compound & system & method & formation energy [eV] \\
\hline
hexagonal close-packed Ti & neutral interstitial carbon (C$_{i}$), supercell size: 36 atoms, reference: pure elements & MACE-MPA-0 (machine-learned potential) & -1.61 \\